Relaxed structures from a DFT study of the gas-phase oxidative addition RhCp + HBr → RhHCpBr

They can include metastable forms and fragments. Learned potentials proposed many of the starting structures.

A free molecule (1 Br, 5 C, 6 H and 1 Rh atoms, singlet), relaxed in ωB97X-D3(BJ):
13
pbc="F F F"
Rh 0.138 1.133 0.272
Br -1.083 2.952 1.188
C 1.066 -0.792 0.419
H 2.024 -0.951 0.915
C 0.883 -0.455 -0.945
H 1.663 -0.286 -1.686
C -0.526 -0.256 -1.127
H -1.014 0.051 -2.052
C -1.213 -0.687 0.088
H -2.29 -0.657 0.247
C -0.244 -0.997 1.031
H -0.418 -1.265 2.074
H 1.012 2.209 -0.425

The reactants' complex (1 Br, 5 C, 6 H and 1 Rh atoms, triplet), relaxed in ωB97X-D3(BJ):
13
pbc="F F F"
Rh -0.758 0.13 0.782
C 1.356 -0.208 -0.105
H 2.267 -0.335 0.48
C 0.49 -1.255 -0.54
H 0.628 -2.32 -0.355
C -0.574 -0.664 -1.291
H -1.375 -1.201 -1.798
C -0.359 0.753 -1.319
H -0.967 1.483 -1.853
C 0.837 1.031 -0.585
H 1.286 2.013 -0.442
Br -0.742 0.18 3.298
H -2.087 0.394 3.728

The reactants' complex (1 Br, 5 C, 6 H and 1 Rh atoms, triplet), relaxed in ωB97X-D3(BJ):
13
pbc="F F F"
Rh -0.593 -0.268 0.883
C -0.936 0.311 -1.232
H -1.929 0.432 -1.665
C -0.144 1.347 -0.64
H -0.439 2.39 -0.522
C 1.113 0.782 -0.271
H 1.941 1.317 0.195
C 1.106 -0.598 -0.636
H 1.928 -1.301 -0.501
C -0.158 -0.892 -1.232
H -0.461 -1.851 -1.65
Br -0.101 -0.643 3.323
H -1.327 -1.028 3.947
